Simulation summary

V3W5 [Im-3m, #229] | DFT-PBEsol | bulk modulus: 281 GPa
HfNbCu2Si4 [P4mm, #99] | DFT-PBEsol | bulk modulus: 162 GPa